Computed values

Rb2CoI4 (space group P21/m) was studied in r2SCAN+U+rVV10, where its slope of ω(P) for the highest-energy phonon equals 11.5 cm-1/GPa, its Grüneisen parameter γi of the highest-wavenumber mode equals 0.61, its minimum mode Grüneisen parameter γ_min (ω ≥ 50 cm-1) equals 0.0 and its elastic bulk modulus equals 11 GPa.
Within HSE06 + SOC, conduction electrons in BaZn(CO3)F2 (space group P63/m, #176) is found to have a maximum power factor divided by relaxation time at 600 K with a Seebeck coefficient magnitude of at least 100 μV/K of 8.5 ×10¹⁰ W/(m K² s) and a maximum power factor divided by relaxation time at 900 K with a Seebeck coefficient magnitude of at least 100 μV/K of 18 ×10¹⁰ W/(m K² s).
Within r2SCAN+rVV10, Sr2MgAs2 (space group Cmc21, #36) (at 300 K) is found to have a lattice thermal conductivity (kL) of 2.8 W/m-K, an isotopically pure lattice thermal conductivity of 2.8 W/m-K, a phonon thermal conductivity for a grain size of 100 nm of 1.9 W/m-K, a phonon thermal diffusivity of 2.0 mm²/s, a CV of 1.39 MJ/(m³ K) and an anharmonic phonon linewidth as a percentage of phonon frequency (weighted by heat capacity) of 1.3.
PbSb2Te4 (space group R-3m, #166) (at 300 K) was studied in r2SCAN+rVV10, where its v_median of heat carriers along the axis of smallest κ equals 0.92 km/s and its median phonon lifetime (heat-carrying modes, minimum-κ direction) equals 32 ps.
NiAs-type CuSn (space group P63/mmc, #194) (at 300 K) was studied in DFT-r2SCAN, where its frequency at which the normalised accumulated lattice thermal conductivity reaches 50% equals 50 cm^-1 and its frequency at which the normalised accumulated lattice thermal conductivity reaches 90% equals 142 cm^-1.
LaYSe3 (space group Pnma, #62) (at 600 K) was studied in r2SCAN+rVV10, where its cubic anharmonic force as a percentage of the harmonic force at classical thermal displacements equals 23, its 4ph percentage of the scattering rate of heat-carrying modes equals 11 and its off-diagonal contribution to lattice thermal conductivity in percent equals 23.
Within r2SCAN+U, Cu2FeAsO6 (space group P1, #1) is found to have a vibrational free energy at 50 K of 67 meV/atom, a vibrational free energy at 100 K of 66 meV/atom, a vibrational free energy at 200 K of 58 meV/atom, a vibrational free energy at 298 K of 43 meV/atom, a vibrational free energy at 600 K of -38 meV/atom and a vibrational free energy at 1000 K of -202 meV/atom.
Within HSE06 + SOC, mobile holes (h⁺) in PtGe2Te2Se2 (space group C2/m, #12) is found to have an absolute Seebeck coefficient S(T = 300 K) at doping level N = 1e+18 cm⁻³ of 524 uV/K, an absolute Seebeck coefficient S(T = 300 K) at doping level N = 1e+19 cm⁻³ of 327 uV/K, an absolute Seebeck coefficient S(T = 300 K) at doping level N = 1e+20 cm⁻³ of 141 uV/K and an absolute Seebeck coefficient S(T = 300 K) at doping level N = 1e+21 cm⁻³ of 30 uV/K.